crystal; functional; remark; surface reaction energy ΔE, each adsorbate in its own cell [eV]
reaction of adsorbed H2 with adsorbed O to form adsorbed OH and adsorbed H on ruthenium (0001); r2SCAN+rVV10//rev-vdW-DF2; not checked against measurements; 0.04